First-principles data

According to DFT-r2SCAN, heavily oxygen-doped 3C-SiC (F-43m, doping concentration 3.0×10²¹ cm⁻³, 6.25% Si-site substitution) (host at its undoped r2SCAN lattice constants, regularly spaced neutral dopants with local mm2 symmetry, without spin-orbit effects) (remark: not checked against measurements) has a theoretical first moment of the lowest majority-spin in-gap impurity band above the VBM of 0.04 eV, a theoretical bottom of the lowest majority-spin dopant-induced band in the gap, with respect to the VBM of -0.22 eV, a theoretical majority-spin lowest impurity band in the gap, top above the valence band maximum of 0.24 eV, an electron filling of the lowest-lying majority-spin impurity band within the bandgap of 100 %, an O-projected weight of the lowest spin-majority gap impurity band of 15 % and a fraction on the neighbours of O of the lowest majority-spin impurity band in the gap of 40 %.